* V2PdPt3 (space group Pmm2): r2SCAN vanadium 3d density of states at the Fermi energy per eV per vanadium atom 0.86, palladium 4d density of states at the Fermi energy per eV per palladium atom 0.24, platinum 5d density of states at the Fermi energy per eV per platinum atom 0.25
* monoclinic Sc2Nb4In3C3 (space group C2/c): r2SCAN scandium 3d density of states at the Fermi energy per eV per scandium atom 0.54, niobium 4d density of states at the Fermi energy per eV per niobium atom 0.83, indium 5s density of states at the Fermi energy per eV per indium atom 0.027, indium 5p density of states at the Fermi energy per eV per indium atom 0.16, carbon 2p density of states at the Fermi energy per eV per carbon atom 0.061
* monoclinic Mg3Pd7P4 (space group C2/m): r2SCAN palladium 4d density of states at the Fermi energy per eV per palladium atom 0.35, phosphorus 3p density of states at the Fermi energy per eV per phosphorus atom 0.60
* monoclinic Y6AuTe3S2 (space group C2/m): r2SCAN+rVV10 yttrium 4d density of states at the Fermi energy per eV per yttrium atom 0.60, gold 5d density of states at the Fermi energy per eV per gold atom 0.074, tellurium 5s density of states at the Fermi energy per eV per tellurium atom 0.006, tellurium 5p density of states at the Fermi energy per eV per tellurium atom 0.096, sulfur 3p density of states at the Fermi energy per eV per sulfur atom 0.046